First-principles data

gas-phase reaction Mg(acac)2(NMe3) → Mg(acac)2 + NMe3, acac: acetylacetonato
functional: a collision-limit estimate on CCSD(T)//PBE0-D3(BJ)
remark: not checked against measurements
upper limit of log10 k∞ (k∞ in s⁻¹) at 200 °C: 10.4
upper limit of log10 k∞ (k∞ in s⁻¹) at 300 °C: 11.8
upper limit of log10 k∞ (k∞ in s⁻¹) at 400 °C: 12.7

gas-phase reaction SnF3(OH) → SnF3 + OH
functional: a collision-limit estimate on r2SCAN-D4//PBE0-D3(BJ)
remark: not checked against measurements
upper limit of log10 k∞ (k∞ in s⁻¹) at 200 °C: -20.3
upper limit of log10 k∞ (k∞ in s⁻¹) at 300 °C: -13.7
upper limit of log10 k∞ (k∞ in s⁻¹) at 400 °C: -9.1

gas-phase reaction InCl2(OtBu) → InCl2 + OtBu
functional: a collision-limit estimate on CCSD(T)//PBE0-D3(BJ)
remark: not checked against measurements
upper limit of log10 k∞ (k∞ in s⁻¹) at 200 °C: -14.1
upper limit of log10 k∞ (k∞ in s⁻¹) at 300 °C: -8.2
upper limit of log10 k∞ (k∞ in s⁻¹) at 400 °C: -4.0

the gas-phase reaction AsH2(SMe) → AsH2 + SMe
functional: a collision-limit estimate on ωB97M(2)//PBE0-D3(BJ)
remark: not checked against measurements
upper limit of log10 k∞ (k∞ in s⁻¹) at 200 °C: -8.9
upper limit of log10 k∞ (k∞ in s⁻¹) at 300 °C: -4.2
upper limit of log10 k∞ (k∞ in s⁻¹) at 400 °C: -1.0

gas-phase reaction TaF4Cl → TaF4 + Cl
functional: a collision-limit estimate on CCSD(T)//PBE0-D3(BJ)
remark: not checked against measurements
upper limit of log10 k∞ (k∞ in s⁻¹) at 200 °C: -28.5
upper limit of log10 k∞ (k∞ in s⁻¹) at 300 °C: -20.5
upper limit of log10 k∞ (k∞ in s⁻¹) at 400 °C: -15.0

the gas-phase reaction GaMe2(NEt2) → GaMe(NEt2) + Me
functional: a collision-limit estimate on r2SCAN-D4//PBE0-D3(BJ)
remark: not checked against measurements
upper limit of log10 k∞ (k∞ in s⁻¹) at 200 °C: -14.0
upper limit of log10 k∞ (k∞ in s⁻¹) at 300 °C: -8.3
upper limit of log10 k∞ (k∞ in s⁻¹) at 400 °C: -4.3

gas-phase reaction NbCl5(OH2) → NbCl5 + H2O
functional: a collision-limit estimate on PBE0-D3(BJ)
remark: not checked against measurements
upper limit of log10 k∞ (k∞ in s⁻¹) at 200 °C: 10.1
upper limit of log10 k∞ (k∞ in s⁻¹) at 300 °C: 11.1
upper limit of log10 k∞ (k∞ in s⁻¹) at 400 °C: 11.9

the gas-phase reaction GaMe3(OH2) → GaMe3 + H2O
functional: a collision-limit estimate on CCSD(T)//PBE0-D3(BJ)
remark: not checked against measurements
upper limit of log10 k∞ (k∞ in s⁻¹) at 200 °C: 12.3
upper limit of log10 k∞ (k∞ in s⁻¹) at 300 °C: 12.9

gas-phase reaction Fe(dmae)2 → Fe(dmae) + dmae, dmae: 2-dimethylaminoethoxo
functional: a collision-limit estimate on ωB97M-V//PBE0-D3(BJ)
remark: not checked against measurements; the functionals disagree widely; a ground state's spin is unsure
upper limit of log10 k∞ (k∞ in s⁻¹) at 200 °C: -30.7
upper limit of log10 k∞ (k∞ in s⁻¹) at 300 °C: -21.7
upper limit of log10 k∞ (k∞ in s⁻¹) at 400 °C: -15.3

gas-phase reaction ZnMe(iBu) → ZnMe + iBu
functional: a collision-limit estimate on ωB97M-V//PBE0-D3(BJ)
remark: not checked against measurements
upper limit of log10 k∞ (k∞ in s⁻¹) at 200 °C: -13.4
upper limit of log10 k∞ (k∞ in s⁻¹) at 300 °C: -7.7
upper limit of log10 k∞ (k∞ in s⁻¹) at 400 °C: -3.8

gas-phase reaction Cr(triaz)3 → Cr(triaz)2 + triaz, triaz: 1,3-diisopropyltriazenido
functional: a collision-limit estimate on PBE0-D3(BJ)
remark: not checked against measurements
upper limit of log10 k∞ (k∞ in s⁻¹) at 200 °C: -5.6
upper limit of log10 k∞ (k∞ in s⁻¹) at 300 °C: -0.7
upper limit of log10 k∞ (k∞ in s⁻¹) at 400 °C: 2.8

gas-phase reaction GaHI2 → GaI2 + H
functional: a collision-limit estimate on ωB97M(2)//PBE0-D3(BJ)
remark: not checked against measurements
upper limit of log10 k∞ (k∞ in s⁻¹) at 200 °C: -16.9
upper limit of log10 k∞ (k∞ in s⁻¹) at 300 °C: -11.1
upper limit of log10 k∞ (k∞ in s⁻¹) at 400 °C: -7.0

gas-phase reaction Al(CH2Ph)Cl2 → AlCl2 + CH2Ph
functional: a collision-limit estimate on CCSD(T)//PBE0-D3(BJ)
remark: not checked against measurements
upper limit of log10 k∞ (k∞ in s⁻¹) at 200 °C: -13.2
upper limit of log10 k∞ (k∞ in s⁻¹) at 300 °C: -7.5
upper limit of log10 k∞ (k∞ in s⁻¹) at 400 °C: -3.5

the gas-phase reaction HfCp2Cl2 → HfCp2Cl + Cl
functional: a collision-limit estimate on r2SCAN-D4//PBE0-D3(BJ)
remark: not checked against measurements
upper limit of log10 k∞ (k∞ in s⁻¹) at 200 °C: -32.2
upper limit of log10 k∞ (k∞ in s⁻¹) at 300 °C: -23.7
upper limit of log10 k∞ (k∞ in s⁻¹) at 400 °C: -17.7

gas-phase reaction GaH2(OH) → GaH2 + OH
functional: a collision-limit estimate on r2SCAN-D4//PBE0-D3(BJ)
remark: not checked against measurements
upper limit of log10 k∞ (k∞ in s⁻¹) at 200 °C: -30.9
upper limit of log10 k∞ (k∞ in s⁻¹) at 300 °C: -22.4
upper limit of log10 k∞ (k∞ in s⁻¹) at 400 °C: -16.5

the gas-phase reaction ZnI → Zn + I
functional: a collision-limit estimate on r2SCAN-D4//PBE0-D3(BJ)
remark: not checked against measurements
upper limit of log10 k∞ (k∞ in s⁻¹) at 200 °C: 0.1
upper limit of log10 k∞ (k∞ in s⁻¹) at 300 °C: 2.5
upper limit of log10 k∞ (k∞ in s⁻¹) at 400 °C: 4.2